DFT results

rhombohedral Ca$_{3}$ScCoO$_{6}$ (calcium scandium cobalt oxide) (No. 167) / r2SCAN / maximum site-projected spin moment: 0.000 Bohr magnetons
hexagonal intermetallic Mg$_{3}$Gd$_{8}$Co (No. 186) / PBE+U / ΔE$_{f}$: -0.02 eV atom⁻¹
cubic CsLiMoSe$_{4}$ (cesium lithium molybdenum selenide) (No. 216) / RPBE / effective mass of electrons: 3.26 m_0
rhombohedral PbSi$_{3}$ (lead silicide) (No. 160) / LDA (remark: without LO-TO splitting) / ω$_{max}$(Γ): 467 cm^-1
tetragonal Pb$_{2}$ZrNbO$_{6}$ (lead zirconium niobium oxide) (No. 123) / WC / DOS near E$_{F}$ (about ±0.2 eV): 0.326 states/eV per atom
LaScTa2O8 (P2) / PBE / theoretical bandgap energy: 3.93 eV
hexagonal Mg$_{14}$InSb (magnesium indium antimonide) (No. 187) / PBE (remark: doubtful: the k-mesh, or the interpolation on it, may be too coarse) / avg. NN distance r$_{NN}$: 3.147 Å / lattice constant a: 6.444 Å / c-axis lattice parameter: 10.22 Å
HfTa (R-3m) / MACE-MPA-0 (machine-learned potential) / energy relative to the Cmmm ordering: 17.92 meV atom⁻¹
B1 SSr / LDA / effective mass of electrons: 0.41 m_0
tetragonal intermetallic MnHg$_{3}$ (No. 123) / PET-OMat-S (machine-learned potential) / mean atomic volume: 21.4 A^3/atom
orthorhombic PbSe (lead selenide) (No. 63) / LDA / total-energy difference E − E_Pm$\bar{3}$m: -158.4 meV atom⁻¹
cubic intermetallic CuRuCoNi (No. 216) / PBEsol / magnetic moment: 0.97 Bohr magnetons per atom